First-principles data

r2SCAN run on palladium platinum selenide Pd2PtSe6 in R-3 (remark: doubtful: it includes the strain energy of another functional's geometry) finished: formation energy from the elements = -0.35 eV atom⁻¹
r2SCAN run on Ba2CN2F2 in P-3m1 finished: formation energy from the elements = -2.37 eV atom⁻¹
PBEsol run on Zr2AgGa in P4/mmm finished: formation energy from the elements = -0.36 eV atom⁻¹
optB88-vdW run on In3B2As5 in I-4m2 (remark: doubtful: it includes the strain energy of another functional's geometry) finished: formation energy from the elements = 0.17 eV atom⁻¹
PBEsol run on InGa2Al2N5 in Cm finished: formation energy from the elements = -0.78 eV atom⁻¹
PET-OMat-S (machine-learned potential) run on osmium antimonide OsSb4 in C222_1 finished: formation energy from the elements = 0.05 eV atom⁻¹
RPA@r2SCAN run on iridium germanide IrGe2 in Fm-3m finished: formation energy from the elements = -0.16 eV atom⁻¹
r2SCAN+rVV10 run on Sn2Ge2STe3 in Pm finished: formation energy from the elements = -0.20 eV atom⁻¹
r2SCAN run on yttrium tin nitride YSn2N3 in I4/mmm finished: formation energy from the elements = -0.22 eV atom⁻¹
HSE06 run on gold silicide Au5Si in P-62m (remark: doubtful: it includes the strain energy of another functional's geometry) finished: formation energy from the elements = 0.12 eV atom⁻¹
HSE06 run on Ag2SiSn in P4/mmm (remark: doubtful: it includes the strain energy of another functional's geometry) finished: formation energy from the elements = 0.31 eV atom⁻¹
PBEsol run on intermetallic Zr6NiIn2 in P-62m finished: formation energy from the elements = -0.30 eV atom⁻¹
SevenNet-0 (machine-learned potential) run on ZnV4C2Sb in P-6m2 finished: formation energy from the elements = -0.37 eV atom⁻¹
PBEsol run on Al3GaN3P in Amm2 finished: formation energy from the elements = -0.85 eV atom⁻¹
r2SCAN+D3(BJ)-ATM run on Rb2Cs2OIBr in I4mm finished: formation energy from the elements = -1.70 eV atom⁻¹
PBEsol run on titanium niobium tungsten nitride Ti2NbWN2 in P4mm finished: formation energy from the elements = -0.65 eV atom⁻¹